Calculated properties

N12 predicts that Li3Ag2AuAt6 (P31m) has a formation enthalpy of -0.62 eV per atom.
WC predicts that rhombohedral SrMg₂Pt (R3m, #160) (remark: doubtful: it includes the strain energy of another functional's geometry) has a formation enthalpy of -0.49 eV per atom.
LAK predicts that tetragonal MnGaSn (I4mm, #107) has a total magnetic moment per atom of 0.00 Bohr magnetons per atom.
DFT (r2SCAN) predicts that V4Mo (R-3m) (at 4 GPa) has a DOS near E_F (about ±0.2 eV) of 1.342 states/eV per atom.
LDA+SOC predicts that PtIn2 (Fm-3m) has a DOS near E_F (about ±0.2 eV) of 0.375 states/eV per atom and a mean Fermi velocity ⟨v_F⟩ of 11.03 10⁵ m/s.
M06-SX gives LiSbTe2 (R-3m) a theoretical band gap of 1.34 eV.
hybrid DFT (HSE06) predicts that tetragonal Rb₂SF₄Br₂ (I4/mmm, #139) (on the lattice of Rb2SeF4Br2) has a theoretical smallest direct gap of 2.152 eV.
DFT (r2SCAN) predicts that Cs3RbN6I2 (P4) has a low-frequency dielectric constant of 6.2.
DFT (r2SCAN) gives MgCdHgCuO4 (Cm) a ⟨d_NN⟩ (Cu site, 4-fold coordination) of 1.942 Å.
r²SCAN+SOC gives Y6Mg2AlIn3 (I4mm) a formation enthalpy of -0.45 eV per atom.
hybrid DFT (HSE06) gives SrAl2Te4 (P4/nbm) (-2% biaxial strain in the (110) plane) a theoretical smallest direct gap of 2.021 eV.
PET-MAD-S 1.6 (machine-learned potential) gives PbZn3Se2STe (Cm) (remark: without LO-TO splitting) a highest Γ-point phonon frequency of 279 cm⁻¹.
DFT (PBEsol) gives orthorhombic Ta₂O₅ (Pbam, #55) (remark: without LO-TO splitting) a highest Γ-point phonon frequency of 1008 cm⁻¹.
DFT (r2SCAN) gives monoclinic ordered CdPbP₁.₅Sb₀.₅ (C2, #5) (on the lattice of Cd2Sn2P3Sb) (remark: without LO-TO splitting) a highest Γ-point phonon frequency of 315 cm⁻¹.
DFT (PBEsol) predicts that rocksalt ScSe (Fm-3m, #225) (+2% biaxial strain in the (001) plane, other dimensions held) has a frequency of the lowest Γ-point optical mode (negative values denote imaginary frequencies) of 215.1 cm⁻¹.
MACE-MPA-0 (machine-learned potential) gives Nb4Rh4SbAs3 (P-43m) (remark: without LO-TO splitting) a highest Γ-point phonon frequency of 201 cm⁻¹.